* VSnTe$_{4}$ [P2/m], +1.5% shear strain between [100] and [010]: rVV10 density of states within about 0.4 eV of the Fermi energy 0.740 states/eV per atom, maximum site-projected spin moment 1.210 Bohr magnetons, strain-induced change in total energy 0.171 meV per atom, τ 0.118 GPa